First-principles data

At the r²SCAN+rVV10 level, orthorhombic Zn2PN3 [Cmc21, orthorhombic] shows a density ρ of 5.44 g/cc, an E_compound − E_competing phases of -207 meV/atom and an E_coh per atom of 4.15 eV/atom.
According to r²SCAN+rVV10, tetragonal CsNaS [P4/nmm, tetragonal] has a density ρ of 3.52 g/cc, an E_compound − E_competing phases of -48 meV/atom and an E_coh per atom of 2.99 eV/atom.
According to r2SCAN, monoclinic CaCu2SiSeS3 [Cm, monoclinic] has a density ρ of 3.78 g/cc, an E_compound − E_competing phases of 48 meV/atom and an E_coh per atom of 4.19 eV/atom.
At the r²SCAN+rVV10 level, HfNi2Al5 [I4/mmm] shows a density ρ of 6.30 g/cc, an E_compound − E_competing phases of 9 meV/atom, an E_coh per atom of 4.98 eV/atom and a DOS at E_F of 0.28 per eV per atom.